Computed values

AuCl6Cs2Sb (P4/mmm, #123); PET-MAD-S 1.6 (machine-learned potential) (remark: without LO-TO splitting); highest zone-center phonon frequency: 238 cm⁻¹
Br3Cs3F3Lu (R3m, #160), under 1 GPa; DFT (PBEsol); hole mass (harmonic mean over directions): 1.013 m_e
cubic germanium telluride (Fm-3m, #225); DFT-LDA; theoretical band gap: 0.34 eV [measured: GeTe (amorphous): optical gap = 0.52 eV (298 K, photon energy where absorption coefficient is 100 cm-1)]
SSeZn2 (R3m, #160); DFT (PBEsol); lowest optical phonon at the zone centre (negative if imaginary): 60.91 cm⁻¹
CuK5Se3 (P-62m, #189); DFT (r2SCAN); mean electron effective mass: 0.29 electron masses
AlLa2O6Sc (R-3, #148), -1.6% equibiaxial strain in (0001); DFT (PBEsol); mean electron effective mass: 1.33 electron masses
AuFeSe2 (Amm2, #38); DFT (PBEsol); volume: 21.6 Å³ per atom
HfZr2TiN4 (Pmm2); DFT-LDA; density of states within about 0.2 eV of the Fermi level: 0.348 states/eV per atom
AlPN2 (Pmma); rev-vdW-DF2; formation energy: -0.20 eV per atom
ReS8Sn2W (P3m1, #156); r2SCAN+rVV10; density of states within about 0.4 eV of the Fermi level: 0.180 states/eV per atom
Ag3KLi4S4 (P-43m, #215); HSE06@PBE; theoretical band gap: 1.99 eV
AgCoCuSn (F-43m, #216); rSCAN; density of states within about 0.2 eV of the Fermi level: 0.298 states/eV per atom; mean Fermi velocity: 7.565 10⁵ m/s; spin polarisation near the Fermi level: -17.16 %; largest spin moment on one atom: 1.524 μB
CoNi4Si10 (R-3m); DFT (r2SCAN) (remark: doubtful: it includes the strain energy of another functional's geometry); formation energy: -0.38 eV per atom
SnSiO4 (C2); DFT (PBEsol); shear modulus (Hill average): 12.93 GPa; Young's modulus (Hill average): 32.34 GPa; Poisson's ratio (Hill average): 0.251; longitudinal speed of sound in a polycrystal: 3.446 km/s; transverse speed of sound in a polycrystal: 1.988 km/s
FeNi2Sn2Tb (Amm2, #38); DFT (PBE); formation energy: -0.32 eV per atom
B6N5P (Cm); rev-vdW-DF2; lattice constant a: 13.14 Å; lattice constant b: 2.575 Å; lattice constant c: 9.057 Å; density: 2.105 g/cm³; mean distance to the nearest neighbour: 1.483 Å; β of the conventional cell: 121.4 °